{"compound": "bare cubic TaN(100), distorted", "system": "surface Ta atom (bonded to 5 N, and to C of the adsorbate; 0.6 Å below the adsorbate-free surface's top heavy atom) beside intact adsorbed Pt(MeCp)Me3, coverage 0.65 per nm²", "method": "PBEsol ΔSCF on r2SCAN+rVV10 geometries", "remark": "its lab check passed, but had no case like this; the thin slab distorts; the surface is metastable, as it has a lower form; partly dissociated, with a bond stretched by over 18%; the slab is probably too thin, so it may be 0.4 eV off; its calibration, in a metal, may not carry over", "Ta 4f7/2 core-level binding energy (CLBE, Fermi-level reference, aligned to one measured peak) [eV]": 23.78}